Computed values

Formula  Space group  Theory  Result
BaCuP  P2_13  r²SCAN  average partial charge on barium by Bader partitioning 1.25 e; average partial charge on copper by Bader partitioning 0.01 e; average partial charge on phosphorus by Bader partitioning -1.27 e
Ce4N2Te2S  C2/m  r²SCAN  Ce-5d N(E_F) per eV per Ce atom 0.16; Ce-4f N(E_F) per eV per Ce atom 1.53; N-2p N(E_F) per eV per N atom 0.015; Te-5s N(E_F) per eV per Te atom 0.001; Te-5p N(E_F) per eV per Te atom 0.023; S-3p N(E_F) per eV per S atom 0.010
BaCaAs2O7  P-1  r²SCAN  electron effective mass along a direction 5° from the reciprocal axis c* 0.47 mₑ; effective electron mass at 20° to the a direction 0.52 mₑ; electron effective mass m_e* at 16° to [110] 0.57 mₑ
BaSrMgAsP  Cmc2_1  r2SCAN+rVV10  enthalpy of formation -1.3 eV/atom
CeYO2Br2  P4mm  r2SCAN+rVV10  volume 21 Å3/atom
La2PdCu4Ga3  P-4m2  r²SCAN  interband part of Im ε(ω) at a photon energy of 3 eV 7.8; interband part of Im ε(ω) at a photon energy of 5 eV 7.0
AuSn2Sb  R3m  r2SCAN+rVV10  bandgap calculated with spin–orbit coupling (SOC) 0.00 eV
LiCa2PuTe4  P2/m  HSE06  calculated minimum direct band gap 1.43 eV
C5H9O4PS  Pna21  r2SCAN+rVV10  shortest H–O bond length 0.97 angstrom; shortest C–H bond length 1.09 angstrom; shortest C–O bond length 1.42 angstrom; shortest C–C bond length 1.53 angstrom; shortest P–O bond length 1.58 angstrom; shortest P–S bond length 1.91 angstrom
Tm5Ir4Si10  P4/mbm  r²SCAN  N(E_F) with SOC 0.36 per eV per atom
C18H26F12HgN2P2S2  P-1  r2SCAN+rVV10  enthalpy of formation -0.7 eV/atom
Sc2PtSi  P2_1/m  r²SCAN  electric field gradient V_zz at Si 2.04 ×10²¹ V/m²; η_Q(Si) 0.71
SrAgTeF  P4/nmm  r2SCAN shifted to the HSE06 gap  static refractive index n(0) 2.45; optical dielectric constant 6.00; real refractive index (589 nm) 2.68; long-wavelength refractive-index anisotropy 0.008; Δn(589 nm) 0.083; lowest photon energy with direct absorption coefficient α_dir ≥ 1 μm⁻¹ 2.26 eV
Y5BS4  I4/m  r²SCAN  unscreened intraband plasma energy 4.10 eV; unscreened plasma energy (minimum over polarisation directions) 3.90 eV; lowest plasmon energy 17.49 eV; LSPR quality factor −ε′/ε″ (λ = 633 nm) 0.08; solar absorptance α_s (opaque) 57 %; visible light transmittance of a 10 nm film 61 %
C16H18N2O9  P1  HSE06  calculated energy band gap 3.6 eV
ScAg3Al2  P6_3/mmc  r²SCAN  enthalpy of formation -0.2 eV/atom